Calculations on monoclinic Tc₂P₃ (C2/m) with DFT (r2SCAN) yield an elastic constant C44 of 133 GPa, an elastic constant C55 of 132 GPa, an elastic constant C66 of 181 GPa, an elastic constant C15 of 32.4 GPa, an elastic constant C25 of -14.5 GPa and an elastic constant C35 of 38.1 GPa.
With r2SCAN+rVV10, we obtain for monoclinic CH₄Co₂O₇P₂ (C2/c) an elastic constant C46 of 1.8 GPa.
With DFT (r2SCAN), we obtain for hexagonal Mg₂In (P-62m) an elastic constant C11 of 61.5 GPa, an elastic constant C12 of 43.2 GPa, an elastic constant C13 of 39.0 GPa, an elastic constant C33 of 52.0 GPa and an elastic constant C44 of 13.5 GPa.
With DFT (r2SCAN), we obtain for monoclinic K₂Pt(CN)₄Cl₂ (P2₁/c) an elastic constant C46 of -0.1 GPa.
Calculations on triclinic Hf₇SiO₁₆ (P-1) with DFT (r2SCAN) yield an elastic constant C11 of 338 GPa, an elastic constant C12 of 148 GPa, an elastic constant C13 of 146 GPa, an elastic constant C22 of 227 GPa, an elastic constant C23 of 82.9 GPa and an elastic constant C33 of 298 GPa.
With DFT (r2SCAN), we obtain for ZrNb4 (C2/m) an elastic constant C11 of 183 GPa, an elastic constant C12 of 138 GPa, an elastic constant C13 of 131 GPa, an elastic constant C22 of 183 GPa, an elastic constant C23 of 130 GPa and an elastic constant C33 of 173 GPa.
Calculations on Ca2FeAl2HSi4BO16 (P-1) with r2SCAN+U yield an elastic constant C44 of 69.9 GPa, an elastic constant C55 of 65.8 GPa, an elastic constant C66 of 83.0 GPa, an elastic constant C14 of -10.7 GPa, an elastic constant C15 of -3.8 GPa and an elastic constant C16 of -0.2 GPa.
With r2SCAN+rVV10, we obtain for orthorhombic MgHg₂Se₃ (Imm2) an elastic constant C44 of 20.8 GPa, an elastic constant C55 of 21.0 GPa and an elastic constant C66 of 7.7 GPa.
With DFT (r2SCAN), we obtain for monoclinic La₃Ni₂ (C2/m) an elastic constant C46 of 0.5 GPa.
With DFT (r2SCAN), we obtain for wurtz-kesterite Li₂CoSnS₄ an elastic constant C11 of 79.2 GPa, an elastic constant C12 of 24.7 GPa, an elastic constant C13 of 25.4 GPa, an elastic constant C22 of 71.7 GPa, an elastic constant C23 of 33.5 GPa and an elastic constant C33 of 61.1 GPa.
With r2SCAN+rVV10, we obtain for triclinic C₁₄H₆K₂O₁₈Tb₂ (P-1) an elastic constant C24 of 0.2 GPa, an elastic constant C25 of 0.0 GPa, an elastic constant C26 of 3.1 GPa, an elastic constant C34 of 3.6 GPa, an elastic constant C35 of 13.8 GPa and an elastic constant C36 of 0.2 GPa.
Calculations on tetragonal SrPtGe₃ (I4mm) with DFT (r2SCAN) yield an elastic constant C11 of 135 GPa, an elastic constant C12 of 60.2 GPa, an elastic constant C13 of 67.7 GPa, an elastic constant C33 of 142 GPa, an elastic constant C44 of 42.7 GPa and an elastic constant C66 of 36.9 GPa.